Calculated properties

Al(CH3)2 adsorbed on Al-terminated RuAl(100) precovered with 2.5 acac per nm², 1.61 nm² cell, acac: acetylacetonate by rev-vdW-DF2 => minimum bond length from adsorbed-species aluminum to surface ruthenium 2.58 Å, shortest Al_ads–Al_surf distance 2.58 Å, minimum bond length from adsorbed-species carbon to surface aluminum 2.28 Å, longest Al-C bond length in the adsorbate 2.12 Å, longest C-H bond length in the adsorbate 1.11 Å